Computed values

## U3NiRu2Al3 (space group #189)
DFT-r2SCAN results
formation energy: -0.47 eV per atom